Crystal & Symmetry & Theory & Remark & Result \\
\hline
Pt-Sn compound Pt$_3$Sn$_4$ & C2/m & DFT-r2SCAN & - & absorption cross section per particle volume (C$_{abs}$/V) for a small sphere immersed in water, 400 to 700 nm 13 μm²/μm³; absorption cross section per particle volume (C$_{abs}$/V) for a small sphere immersed in water, 700 to 1350 nm 4.7 μm²/μm³ \\
Ca-Pt compound Ca$_3$Pt & Pnma & DFT-r2SCAN & - & reflectivity (450 nm) 48 %; reflectivity (550 nm) 62 %; reflectivity (633 nm) 63 %; reflectivity (650 nm) 63 % \\
AuGeSb & C2 & r2SCAN+rVV10 & - & elastic constant C$_{44}$ 59.8 GPa; elastic constant C$_{55}$ 48.1 GPa; elastic constant C$_{66}$ 16.9 GPa; elastic constant C$_{15}$ -18.7 GPa; elastic constant C$_{25}$ -10.1 GPa; elastic constant C$_{35}$ -48.9 GPa \\
Ag-Au-Ga compound AgAu$_7$Ga$_2$ & I4/mmm & DFT-r2SCAN & metallic, and in good metals electrons carry most of the heat & bulk modulus divided by modulus of rigidity 10.4; compressional wave velocity 3.04 km s⁻¹; transverse sound velocity 0.89 km s⁻¹; Debye-averaged speed of sound 1.01 km s⁻¹; Debye temperature T$_D$ 114 K; theoretical minimum κ$_L$ 0.39 W/mK \\
Ca-In-Bi compound CaInBi & Cmcm & r2SCAN+rVV10 & - & average partial charge on calcium by Bader partitioning 1.40 e; average partial charge on indium by Bader partitioning -0.04 e; average partial charge on bismuth by Bader partitioning -1.36 e \\
Hf$_2$ZrSi (hafnium zirconium silicide) & Cmcm & DFT-r2SCAN & - & mean atomic volume 20.3 Å3/atom \\
CrTiF6 & P-1 & r2SCAN+U & - & d$_{NN}$(Cr–F) 1.91 angstrom; d$_{NN}$(Ti–F) 1.97 angstrom \\
TlCrHfSe4 & P2/m & r2SCAN+rVV10 & - & magnetic moment 0.00 μ_B/atom \\